Q: What does GGA-PBEsol give for ZrAuSn (space group P-6m2)?
A: The density of electronic states g(E) within roughly 0.2 eV on either side of the Fermi level is 0.538 states/eV per atom and the relative energy vs. the Pnma polymorph is 18.67 meV atom⁻¹.

Task: estimate the r²SCAN result for orthorhombic Hf2ZrNi4Si4 (space group Immm, No. 71).
Answer: density of electronic states g(E) within roughly 0.4 eV on either side of the Fermi level 0.343 states/eV per atom

Task: estimate the MACE-MPA-0 (machine-learned potential) result for Zr3MoCN3 (space group P4/mmm).
Answer: E_f -1.24 eV atom⁻¹

Task: estimate the GGA-PBEsol result for LaLuO3 (space group P3m1).
Answer: static dielectric constant 21.1
When LaLuO3 (perovskite, Pnma) is measured, the static permittivity is 22 (single crystal).